scalar-relativistic r²SCAN predicts that an isolated Co⁰–As⁰ atom pair (lowest-energy electronic state found) has a HOMO energy at 2 Å of -5.07 eV.

scalar-relativistic r²SCAN gives an isolated Sn⁰–Hg⁰ atom pair (lowest-energy electronic state found) a HOMO energy at 1.5 Å of -5.45 eV, a HOMO energy at 1.6 Å of -5.25 eV, a HOMO energy at 1.8 Å of -4.97 eV, a HOMO energy at 2 Å of -4.78 eV, a HOMO energy at 2.2 Å of -4.63 eV and a HOMO energy at 2.4 Å of -4.51 eV.

scalar-relativistic r²SCAN predicts that an isolated Ge⁰–Nb⁰ atom pair (lowest-energy electronic state found) has a HOMO energy at 0.7 Å of -4.75 eV, a HOMO energy at 0.8 Å of -4.56 eV, a HOMO energy at 0.9 Å of -4.13 eV, a HOMO energy at 1 Å of -3.60 eV, a HOMO energy at 1.1 Å of -3.12 eV and a HOMO energy at 1.2 Å of -4.02 eV.

scalar-relativistic r²SCAN predicts that an isolated Ca⁰–Re⁰ atom pair (lowest-energy electronic state found) has a HOMO energy at 0.3 Å of -4.60 eV, a HOMO energy at 0.35 Å of -4.67 eV, a HOMO energy at 0.4 Å of -4.29 eV, a HOMO energy at 0.45 Å of -4.00 eV, a HOMO energy at 0.5 Å of -3.90 eV and a HOMO energy at 0.6 Å of -3.92 eV.

scalar-relativistic r²SCAN predicts that an isolated Y⁰–Ta⁰ atom pair (lowest-energy electronic state found) has a HOMO energy at 0.8 Å of -5.47 eV, a HOMO energy at 0.9 Å of -4.73 eV, a HOMO energy at 1 Å of -5.05 eV, a HOMO energy at 1.1 Å of -4.78 eV, a HOMO energy at 1.2 Å of -4.05 eV and a HOMO energy at 1.3 Å of -3.61 eV.

scalar-relativistic r²SCAN gives an isolated Rb⁰–Au⁰ atom pair (lowest-energy electronic state found) a HOMO energy at 1.4 Å of -3.27 eV, a HOMO energy at 1.5 Å of -3.29 eV, a HOMO energy at 1.6 Å of -3.36 eV, a HOMO energy at 1.8 Å of -3.60 eV, a HOMO energy at 2 Å of -3.91 eV and a HOMO energy at 2.2 Å of -4.17 eV.

scalar-relativistic r²SCAN predicts that an isolated Rb⁰–Ir⁰ atom pair (lowest-energy electronic state found) has a HOMO energy at 0.35 Å of -3.38 eV, a HOMO energy at 0.4 Å of -4.00 eV, a HOMO energy at 0.45 Å of -3.84 eV, a HOMO energy at 0.5 Å of -3.93 eV, a HOMO energy at 0.6 Å of -3.43 eV and a HOMO energy at 0.7 Å of -3.47 eV.

scalar-relativistic r²SCAN gives an isolated P⁰–K⁰ atom pair (lowest-energy electronic state found) a HOMO energy at 1.6 Å of -4.11 eV, a HOMO energy at 1.8 Å of -4.02 eV, a HOMO energy at 2 Å of -3.89 eV, a HOMO energy at 2.2 Å of -3.37 eV, a HOMO energy at 2.4 Å of -3.14 eV and a HOMO energy at 2.6 Å of -2.94 eV.

scalar-relativistic r²SCAN gives an isolated pair of neutral K atoms (lowest electronic state found) a HOMO energy at 3 Å of -2.75 eV and a HOMO energy at 3.25 Å of -2.69 eV.

scalar-relativistic r²SCAN predicts that an isolated pair of neutral Na and Sr atoms (lowest electronic state found) has a HOMO energy at 1.8 Å of -2.50 eV, a HOMO energy at 2 Å of -2.55 eV, a HOMO energy at 2.2 Å of -2.51 eV, a HOMO energy at 2.4 Å of -2.41 eV, a HOMO energy at 2.6 Å of -2.74 eV and a HOMO energy at 2.8 Å of -2.73 eV.

scalar-relativistic r²SCAN predicts that an isolated As⁰–La⁰ atom pair (lowest-energy electronic state found) has a HOMO energy at 2.2 Å of -3.41 eV.

scalar-relativistic r²SCAN predicts that an isolated Tc⁰–Tc⁰ atom pair (lowest-energy electronic state found) has a HOMO energy at 1.3 Å of -3.27 eV, a HOMO energy at 1.4 Å of -3.10 eV, a HOMO energy at 1.5 Å of -3.07 eV, a HOMO energy at 1.6 Å of -3.31 eV, a HOMO energy at 1.8 Å of -3.70 eV and a HOMO energy at 2 Å of -3.72 eV.